Computed values

compound  functional  remark  gate insulator density ρ_ins [g cm⁻³]  gate dielectric optical permittivity ε_opt
a-Hf0.6La0.4O1.54N0.17/GaN interface  DFT (r2SCAN)  a learned potential made the glass  7.912  4.410
a-Al0.6Mg0.4O1.11N0.12/GaN interface  DFT (r2SCAN)  a learned potential made the glass  2.838  2.819
amorphous La0.5Ta0.5O1.71N0.19 on InGaAs2  DFT (r2SCAN)  a learned potential made the glass; this method failed its lab check  6.932  4.232
a-TaO2.14N0.24/WSe2 monolayer interface  DFT (r2SCAN)  a learned potential made the glass; this method failed its lab check  7.272  4.329
a-Ta0.6Ga0.4O2.1/GaN interface  DFT (r2SCAN)  a learned potential made the glass  6.001  3.448
a-Sc0.5Zr0.5O1.5N0.17/GaN interface  DFT (r2SCAN)  a learned potential made the glass  4.468  4.627
a-Ge0.7Al0.3O1.85/GaN interface  DFT (r2SCAN)  a learned potential made the glass  3.327  2.524
a-Hf0.6Sc0.4O1.8/Ge interface  DFT (r2SCAN)  a learned potential made the glass; this method failed its lab check  7.008  4.088